Simulation summary

ωB97X-D3(BJ) run on transition state for the gas-phase protolysis reaction SiF4 + HI → SiF3I + HF, on the S = 0 spin surface finished: distance between the H and F atoms of the bond being made = 1.11 Å, H–F Mayer bond order (forming bond) = 0.50
ωB97X-D3(BJ) run on transition state for the gas-phase protolysis reaction IrF6 + HCOOH → Ir(HCOO)F5 + HF, quartet path finished: distance between the H and F atoms of the bond being made = 0.94 Å, H–F Mayer bond order (forming bond) = 0.91
ωB97X-D3(BJ) run on transition state of the gas-phase reaction MoOF4 + Si(OH)(NH2)3 → MoO(OSi(NH2)3)F3 + HF, singlet path; second reactant: a molecular model of a silanol on nitride; surface modeled: silicon nitride finished: distance between the H and F atoms of the bond being made = 1.20 Å, H–F Mayer bond order (forming bond) = 0.43
ωB97X-D3(BJ) run on the transition state of the gas-phase protolysis TiF4 + H2O2 → Ti(OOH)F3 + HF, singlet path finished: distance between the H and F atoms of the bond being made = 1.12 Å, H–F Mayer bond order (forming bond) = 0.52
ωB97X-D3(BJ) run on WF6···(CH3)2NNH2 reactant complex on the gas-phase protonolysis pathway to W(CH3N(CH3)NH)F5 + HF, S = 0 finished: d(H–F) for the bond formed by the reaction = 2.08 Å, MBO(H–F) for the bond formed during the reaction = 0.00
ωB97X-D3(BJ) run on gas-phase transition state leading from MoOF4 + SiH3OH to MoO(OSiH3)F3 + HF, singlet path; second reactant: a molecular model of a lone silanol, in its smallest model; surface modeled: silica finished: distance between the H and F atoms of the bond being made = 1.21 Å, H–F Mayer bond order (forming bond) = 0.42
ωB97X-D3(BJ) run on transition state for the gas-phase protolysis reaction GaF3 + HCl → GaClF2 + HF, on the S = 0 spin surface finished: distance between the H and F atoms of the bond being made = 1.35 Å, H–F Mayer bond order (forming bond) = 0.25
ωB97X-D3(BJ) run on pre-reactive complex in the gas-phase reaction of MoOF4 with SiH3OH to give MoO(OSiH3)F3 and HF, singlet; second reactant: a molecular model of a lone silanol, in its smallest model; surface modeled: silica finished: d(H–F) for the bond formed by the reaction = 2.57 Å, MBO(H–F) for the bond formed during the reaction = 0.00
ωB97X-D3(BJ) run on protolytic cleavage of a ligand from IrF6 by HN(CH3)2 yielding Ir(N(CH3)2)F5 and HF in the gas phase finished: interatomic distance R(H-F) of the newly created bond in the second product = 0.93 Å, Mayer bond order between the newly bonded H and F atoms in the second product = 0.97